Simulation summary

MoHfW2Se8 (P1)
functional: r²SCAN+D3(BJ)
E_f: -0.8 eV atom⁻¹

PtMnAs(1 1 0) surface (F-43m), d_slab = 8.4 Å
functional: DFT-PBEsol
E_surf: 1.3 J/m²

GeSb2Se4 (R3m), free-standing 2D crystal, 1 ML
functional: LAK
remark: doubtful
VBM depth below vacuum: 4.9 eV

CdZnO2 (Pmm2), neutral Cd vacancy, under +1% of biaxial strain in the (100) plane (on the ordered crystal's own axes), 32-atom cell
functional: DFT-r2SCAN
calculated largest Eg near the Fermi energy: 0.469 eV
calculated highest occupied to lowest unoccupied eigenvalue gap: 0.000 eV

MoW2TaN4(11-20) surface (P3m1), d_slab = 7.2 Å
functional: WC
average DOS within approximately ±0.2 eV of the Fermi level: 0.588 states/eV per atom

C2Si (P3m1), (11-20) surface, 8.8 Å film
functional: HSE03
calculated Eg^dir: 0.535 eV

Mo4WTaP6 (Pmm2), neutral V_P center (site 2 of 4), supercell of 24 atoms
functional: vdW-DF-cx
average DOS within approximately ±0.4 eV of the Fermi level: 0.501 states/eV per atom

AuAg3, (0001) film, about 7 Å thick
functional: DFT-PBE
lattice parameter a: 5.858 Å
average nearest-neighbour interatomic distance: 2.921 Å
thickness between the outermost atoms: 4.797 Å

MoAl5 (R-3c), Ga substituting for Al (next to 9 Al and 3 Mo), 3.33% Ga
functional: DFT-r2SCAN
average DOS within approximately ±0.4 eV of the Fermi level: 0.230 states/eV per atom

MoNb(1 0 0) surface (Cmmm), d_slab = 9.6 Å
functional: SevenNet-0 (machine-learned potential)
E_surf: 2.7 J/m²

B2 RuAl (Pm-3m), (110) surface, 12.5 Å film
functional: DFT-PBE
electron work function: 4.7 eV

WZrS2Se2 (P3m1), Cl_S center (next to 3 Zr), with 25% chlorine
functional: PBE+D3(BJ)
average DOS within approximately ±0.4 eV of the Fermi level: 0.325 states/eV per atom

C54 TiSi2 (Fddd), (010) surface, 8.2 Å film
functional: DFT-PBEsol
average DOS within approximately ±0.2 eV of the Fermi level: 0.531 states/eV per atom

Zn2MgO3 (I-4m2), neutral V_Zn center, supercell of 30 atoms
functional: DFT (LDA)
cell spin magnetic moment: 1.996 μ_B
maximum spin magnetic moment on a single atom: 0.181 μ_B

GeSn2N4 (R3m)
functional: PET-OMat-S (machine-learned potential)
cell volume per atom: 13 A^3/atom

Si3CGe2 (Cm)
functional: DFT-r2SCAN
average DOS within approximately ±0.4 eV of the Fermi level: 0.064 states/eV per atom